Calculated properties

Task: estimate the r²SCAN+rVV10 result for CuCaKCl4 in P2_1/m.
Answer: nearest neighbours (Cu–Cl) 2.25 Å, nearest neighbours (Ca–Cl) 2.70 Å and nearest neighbours (K–Cl) 2.98 Å

Task: estimate the r²SCAN result for PbNa5O5 in C2/m.
Answer: nearest neighbours (Pb–O) 2.12 Å and nearest neighbours (Na–O) 2.23 Å

Task: estimate the r²SCAN result for VRh6Pt in P4/mmm.
Answer: nearest neighbours (Rh–Rh) 2.63 Å, nearest neighbours (V–Rh) 2.65 Å and nearest neighbours (Rh–Pt) 2.70 Å

Q: What does r²SCAN+rVV10 give for Rb2Pa2NpSe6 in C2/m?
A: The nearest neighbours (Pa–Se) is 2.89 Å, the nearest neighbours (Np–Se) is 2.95 Å and the nearest neighbours (Rb–Se) is 3.44 Å.

Task: estimate the r²SCAN+U result for VMgY2O6 in C2/m.
Answer: nearest neighbours (V–O) 1.89 Å, nearest neighbours (Mg–O) 2.00 Å and nearest neighbours (Y–O) 2.25 Å

Task: estimate the r²SCAN result for InCoLa3 in P6_3/mmc.
Answer: nearest neighbours (La–Co) 2.75 Å and nearest neighbours (La–In) 3.50 Å

Task: estimate the r²SCAN+U result for MoY2CaO6 in P1.
Answer: nearest neighbours (Mo–O) 2.01 Å, nearest neighbours (Y–O) 2.20 Å and nearest neighbours (Ca–O) 2.25 Å

Q: What does r²SCAN give for Rh6Cr5Ge in Immm?
A: The nearest neighbours (Rh–Ge) is 2.52 Å, the nearest neighbours (Cr–Rh) is 2.55 Å and the nearest neighbours (Cr–Cr) is 2.68 Å.

Q: What does r²SCAN give for Y2HfCu4Ge4 in Immm?
A: The nearest neighbours (Cu–Ge) is 2.41 Å, the nearest neighbours (Hf–Ge) is 2.83 Å and the nearest neighbours (Y–Cu) is 2.95 Å.

Q: What does r²SCAN give for Rh4AuGa3 in P4/mmm?
A: The nearest neighbours (Rh–Ga) is 2.58 Å and the nearest neighbours (Rh–Au) is 2.71 Å.

Q: What does r²SCAN give for Ag4Sc3La in P4/mmm?
A: The nearest neighbours (Sc–Ag) is 2.93 Å and the nearest neighbours (La–Ag) is 3.18 Å.

Task: estimate the r²SCAN result for Mg2Ru2SnGe in P4mm.
Answer: nearest neighbours (Ru–Ge) 2.48 Å, nearest neighbours (Ru–Sn) 2.66 Å and nearest neighbours (Mg–Ru) 2.75 Å

Task: estimate the r²SCAN+rVV10 result for PaPb2Li3Se6 in C2/m.
Answer: nearest neighbours (Li–Se) 2.75 Å, nearest neighbours (Pa–Se) 2.77 Å and nearest neighbours (Pb–Se) 3.02 Å

Q: What does r²SCAN give for TaLiTeO6 in R3?
A: The nearest neighbours (Te–O) is 1.90 Å, the nearest neighbours (Ta–O) is 1.93 Å and the nearest neighbours (Li–O) is 1.99 Å.

Q: What does r²SCAN give for Au3BaSi2 in C2/m?
A: The nearest neighbours (Au–Si) is 2.40 Å and the nearest neighbours (Ba–Au) is 3.37 Å.

Task: estimate the r²SCAN+rVV10 result for bismuth(III) telluride in R-3c.
Answer: nearest neighbours (Bi–Te) 3.12 Å